Calculated properties

PET-OMat-S (machine-learned potential) predicts that Nb3CrRu4 (space group Im-3m) has a longitudinal sound velocity v_l (polycrystalline) of 5.079 km s⁻¹, a transverse sound velocity v_t of the polycrystalline aggregate of 1.847 km s⁻¹ and a Debye temperature Θ_D from the average sound velocity of 250.2 K. AM05 predicts that RuRhGaGe (space group F-43m) has a formation energy from the elements of -0.5 eV per atom.